harmonic transition-state theory on optB88-vdW//rev-vdW-DF2 run on elementary step Si₂H₆_ad → 2 SiH₃_ad on Rh(211) with a Cl precoverage of 5.6 × 10¹⁴ atoms/cm², slab area 1.07 × 10⁻¹⁴ cm² per cell (remark: the same calculation in rev-vdW-DF2 missed its lab check on clean surfaces' barriers; an adsorbed state may be short-lived; only a state on top of the layer, and a chemisorbed one may have been missed; it may split as it lands; the path may rise further; only an estimate, as no saddle converged) finished: log10 k_fwd (s⁻¹) at 200 °C = 11.1, log10 k_fwd (s⁻¹) at 300 °C = 11.1, log10 k_fwd (s⁻¹) at 400 °C = 11.0
harmonic transition-state theory on optB88-vdW//rev-vdW-DF2 run on the reaction CHCHNH* → CHCHN* + H* on Al-terminated NiAl(100) (remark: the same calculation in rev-vdW-DF2 missed its lab check on barriers) finished: log10 k_fwd (s⁻¹) at 200 °C = 0.8, log10 k_fwd (s⁻¹) at 300 °C = 3.0, log10 k_fwd (s⁻¹) at 400 °C = 4.5, lg(k_rev/s⁻¹) at 300 °C, site-normalised, unit coverages = -0.8
harmonic transition-state theory on r²SCAN+rVV10//rev-vdW-DF2 run on reaction HCHO* → HCO* + H* on Ru(0001) precovered with 0.6 p-cymene per nm², 1.59 nm² cell, cymene: p-cymene (remark: the same calculation in rev-vdW-DF2 missed its lab check on clean surfaces' barriers) finished: log10 k_fwd (s⁻¹) at 200 °C = 13.0, log10 k_fwd (s⁻¹) at 300 °C = 13.1, log10 k_fwd (s⁻¹) at 400 °C = 13.1
harmonic transition-state theory on rev-vdW-DF2 run on *CHCOH → *CCOH + *H on the Al/Ru-terminated RuAl(110) facet (remark: this method missed its lab check on barriers) finished: log10 k_fwd (s⁻¹) at 200 °C = 5.3, log10 k_fwd (s⁻¹) at 300 °C = 6.8, log10 k_fwd (s⁻¹) at 400 °C = 7.9, lg(k_rev/s⁻¹) at 300 °C, site-normalised, unit coverages = 7.2, reactive sticking coefficient at 300 °C (log10) = 0.0
harmonic transition-state theory on rev-vdW-DF2 run on H transfer from adsorbed cyclo[CH₂CH₂CH₂CHCH₂CH₂CHCH] to the Ir(100) surface to form adsorbed cod, cod: 1,5-cyclooctadiene (remark: this method missed its lab check on barriers) finished: log10 k_fwd (s⁻¹) at 200 °C = 9.5, log10 k_fwd (s⁻¹) at 300 °C = 10.2, log10 k_fwd (s⁻¹) at 400 °C = 10.7, lg(k_rev/s⁻¹) at 300 °C, site-normalised, unit coverages = 3.9
harmonic transition-state theory on RPBE//rev-vdW-DF2 run on Mo((CH₃)₃CN)2(N(CH₃)₂)2* dissociating to Mo(CH₃C(CH₂)(CH₃)N)((CH₃)₃CN)(N(CH₃)₂)2* + H* on Mo(321) with θ(B) = 16.2 nm⁻², slab area 1.67 × 10⁻¹⁴ cm² per cell (remark: an adsorbed state may be short-lived; the barrier may be far too high, as the path may not begin at the reactant's lowest pose; may be too fast, as any rise to the separated fragments isn't counted) finished: log10 k_fwd (s⁻¹) at 200 °C = 1.9, log10 k_fwd (s⁻¹) at 300 °C = 3.8, log10 k_fwd (s⁻¹) at 400 °C = 5.2
harmonic transition-state theory on RPBE//rev-vdW-DF2 run on surface reaction SiH₄* → SiH₃* + H* over Si-terminated CoSi₂(111) with a preadsorbed cyclopentadienyl density of 2.7 per nm², slab area 1.49 × 10⁻¹⁴ cm² per cell (remark: the barrier may be too high, as the path starts above the reactants' lowest state; the layer rearranges into a higher form than its reference, and a lower one may exist; the search may have missed a lower arrangement of the layer; the saddle is mainly another motion than the bond's breaking; the reactant is unbound in this method, so this means little) finished: log10 k_fwd (s⁻¹) at 200 °C = 4.8, log10 k_fwd (s⁻¹) at 300 °C = 6.0, log10 k_fwd (s⁻¹) at 400 °C = 6.7
harmonic transition-state theory on optB88-vdW//rev-vdW-DF2 run on the reaction cyclo[C(CH3)(SiCl3)CHCHCHCH]* → (MeCp)* + SiCl3* on Si-terminated ZrSi2(021) (axes c < a < b) (remark: the same calculation in rev-vdW-DF2 missed its lab check on barriers; further bonds break past the saddle) finished: log10 k_fwd (s⁻¹) at 200 °C = 0.5, log10 k_fwd (s⁻¹) at 300 °C = 3.0, log10 k_fwd (s⁻¹) at 400 °C = 4.8, lg(k_rev/s⁻¹) at 300 °C, site-normalised, unit coverages = -7.3, reactive sticking coefficient at 300 °C (log10) = -5.7